DFT results

| formula | symmetry | case | functional | remark | result |
|---|---|---|---|---|---|
| BaSrMn2F12 | No. 166 | - | GGA-PBEsol | doubtful | directional harmonic mean hole mass ⟨1/m_h*⟩⁻¹ 5.462 m0 |
| Al4GaN3As2 | No. 1 | - | AK13 | doubtful | directional harmonic mean hole mass ⟨1/m_h*⟩⁻¹ 2.412 m0 |
| KRb3CdP2 | R3m | - | GGA-PBEsol | - | directional harmonic mean hole mass ⟨1/m_h*⟩⁻¹ 2.458 m0; G_VRH 7.47 GPa; E_Hill 19.38 GPa; highest Gamma-point phonon wavenumber of the calculated cell 340.9 cm-1; alloy formation enthalpy from the R-3m parent compounds Rb4CdP2 and K4CdP2 5.555 meV atom⁻¹; VRH Poisson's ratio 0.297 |
| SrAg2S2 | No. 164 | - | LDA | - | directional harmonic mean hole mass ⟨1/m_h*⟩⁻¹ 0.283 m0 |
| Ba2SrIn2P4 | No. 12 | - | GGA-PBEsol | - | directional harmonic mean hole mass ⟨1/m_h*⟩⁻¹ 0.595 m0 |
| MnGeCl4 | No. 12 | - | r²SCAN+rVV10 | doubtful | directional harmonic mean hole mass ⟨1/m_h*⟩⁻¹ 1.470 m0 |
| PbCdBr2I2 | No. 12 | freestanding sheet, 4 layers | rVV10 | - | directional harmonic mean hole mass ⟨1/m_h*⟩⁻¹ 0.660 m0 |
| InAl2PSb2 | No. 44 | - | GGA-PBEsol | - | directional harmonic mean hole mass ⟨1/m_h*⟩⁻¹ 0.157 m0; G_VRH 30.10 GPa; E_Hill 76.98 GPa; VRH Poisson's ratio 0.279; polycrystalline longitudinal elastic wave velocity v_l 4.698 km s⁻¹; transverse wave speed c_T in a polycrystalline solid 2.602 km s⁻¹ |
| NaCaClBr2 | Cmcm | - | r²SCAN | - | directional harmonic mean hole mass ⟨1/m_h*⟩⁻¹ 1.423 m0 |
| RbAu3Si | R3m | - | TASK | doubtful: the gap is so narrow that the bands may be inverted | directional harmonic mean hole mass ⟨1/m_h*⟩⁻¹ 0.285 m0 |
| Cd4S3Te | No. 8 | - | GGA-PBEsol | - | directional harmonic mean hole mass ⟨1/m_h*⟩⁻¹ 0.218 m0; G_VRH 15.63 GPa; E_Hill 42.74 GPa; VRH Poisson's ratio 0.367; polycrystalline longitudinal elastic wave velocity v_l 3.780 km s⁻¹ |
| CsAu2P | No. 63 | - | BLYP | - | directional harmonic mean hole mass ⟨1/m_h*⟩⁻¹ 0.607 m0 |